Calculated properties

barium calcium manganese oxide BaCaMnO₄ [I4mm, tetragonal], +1.5% uniaxial deformation along [001] by HSE06 (remark: doubtful) => electron band mass 0.44 m_e
Cd₅ZnSe₅Te [P3, trigonal] by Stillinger-Weber (force field) => lowest Γ-point phonon frequency excluding acoustic modes (imaginary reported as negative) 70.64 cm-1